Simulation summary

cubic Ru [#225], shear plane (111), shear direction [-1-12], remaining stresses zero by r2SCAN meta-GGA (remark: past the first instability in r2SCAN) → ΔV/V_0 at shear strain γ = 28% 3.9 %
W [Im-3m], ordered alloy with Al on 1 of 16 W sites, neutral W15Al cell of symmetry Pm-3m, in tension along [100], other stresses relaxed by r2SCAN meta-GGA → volumetric strain at a tensile strain of 1% 0.4 %, volumetric strain at a tensile strain of 2.5% 1.1 %, volumetric strain at a tensile strain of 5% 2.1 %, volumetric strain at a tensile strain of 7.5% 3.0 %, volumetric strain at a tensile strain of 10% 3.7 %, volumetric strain at a tensile strain of 12.5% 4.3 %